| Crystal | System | Functional | Remark | Ga 2p3/2 XPS binding energy referred to the vacuum level of the surface before adsorption and calibrated to a single measured peak [eV] |
|---|---|---|---|---|
| amorphous InGaZnO<sub>4</sub> with a surface OH density of 6.9 nm⁻² | surface Ga atom (bonded to 3 O, and to C of the adsorbate; 1.0 Å below the adsorbate-free surface's top heavy atom) beside reacted GaMe3 (split into C2H6Ga (on O) and CH3 (on Ga)), surface coverage 0.86 nm⁻² | HSE06 ΔSCF on r2SCAN+rVV10 geometries | its lab check passed, but had no case like this; one small patch, and a learned potential made the glass; the surface is metastable, as it has a lower form; its calibration, in a metal, may not carry over; other products may be lower | 1121.82 |